{"compound": "amorphous InGaZnO4 (cooled at 3 K/ps)", "system": "O atom (bonded to 3 In and 1 Zn; 3.43 Å from the defect) at an O vacancy (charge +2; the missing O was bonded to 1 In and 2 Ga; nearest metals Ga at 2.2 Å, In at 2.5 Å, Ga at 2.7 Å, Ga at 3.2 Å and In at 3.7 Å)", "method": "DFT-r2SCAN", "remark": "such values missed their lab check; a learned potential made the glass; includes a lasting rearrangement of the glass; the sign means little, as η is near 1", "NQCC C_Q for ¹⁷O [MHz]": -2.48, "ηQ": 0.97}